With ωB97M-V//ωB97X-D3(BJ), we obtain for the gas-phase dissociation StBu⁻ → tBu⁻ + S (parent molecule: tert-butanethiyl radical) (remark: not checked against measurements) a dissociation energy D_0 of 5.17 eV. With ωB97M-V//ωB97X-D3(BJ), we obtain for the unimolecular decomposition of the isolated Ru(C2H4)(CO)2 cation to Ru(C2H4)(CO) + CO⁺ (remark: not checked against measurements; unsure, as CCSD(T) disagrees; a ground state's spin is unsure) a dissociation energy D_0 of 8.98 eV. Calculations on the gas-phase dissociation Ru(allyl)2(CO)⁺ → Ru(allyl)2 + CO⁺ with ωB97M-V//ωB97X-D3(BJ) (remark: not checked against measurements; a ground state's spin is unsure) yield a dissociation energy D_0 of 9.15 eV. With ωB97M-V//ωB97X-D3(BJ), we obtain for the gas-phase dissociation CH2ClCH2Cl⁻ (in loosely held pieces) → CH2ClCH2⁻ (as loosely held pieces) + Cl (parent molecule: 1,2-dichloroethane) (remark: not checked against measurements) a dissociation energy D_0 of 1.14 eV. Calculations on the gas-phase dissociation SbH2(vinyl)⁻ → SbH(vinyl) + H⁻ with ωB97M-V//ωB97X-D3(BJ) (remark: not checked against measurements; the ion is at best metastable) yield a dissociation energy D_0 of 1.42 eV. With ωB97M-V//ωB97X-D3(BJ), we obtain for the gas-phase dissociation EtCOOH⁺ → CH2C(O)OH⁺ (rearranged) + CH3 (parent molecule: propionic acid) (remark: not checked against measurements) a dissociation energy D_0 of 1.59 eV. With ωB97M-V//ωB97X-D3(BJ), we obtain for the gas-phase dissociation Ir(MeCp)2⁻ → Ir(MeCp)⁻ + MeCp (remark: not checked against measurements) a dissociation energy D_0 of 3.90 eV. Calculations on the gas-phase dissociation HfHF2⁻ → HfHF + F⁻ with ωB97M-V//ωB97X-D3(BJ) (remark: not checked against measurements; spin-contaminated) yield a dissociation energy D_0 of 4.48 eV. With ωB97M-V//ωB97X-D3(BJ), we obtain for the gas-phase dissociation C3F8⁻ (much stretched) → C2F5⁻ + CF3 (parent molecule: octafluoropropane) (remark: not checked against measurements; the ion is at best metastable) a dissociation energy D_0 of 1.95 eV. Calculations on the gas-phase dissociation Nb(NtBu)Br3⁻ → NbBr3⁻ + NtBu with ωB97M-V//ωB97X-D3(BJ) (remark: not checked against measurements; the double hybrid and the other functionals disagree) yield a dissociation energy D_0 of 5.10 eV. Calculations on the gas-phase dissociation InH(OiPr)⁻ → InH + OiPr⁻ with ωB97M-V//ωB97X-D3(BJ) (remark: not checked against measurements) yield a dissociation energy D_0 of 2.03 eV. Calculations on TiClBr2⁺ → TiBr2⁺ + Cl (gas phase) with ωB97M-V//ωB97X-D3(BJ) (remark: not checked against measurements; unsure, as CCSD(T) disagrees) yield a dissociation energy D_0 of 3.40 eV.